HISS predicts that Au6AgSn8 (space group #148) has a computed band gap of 0.00 eV.
PBEsol gives a neutral vacancy on the Te sublattice (site 3 of 6) in SnGe7Te8 (space group #6) (32-atom supercell, elemental reference states) a defect formation energy of 1.95 eV.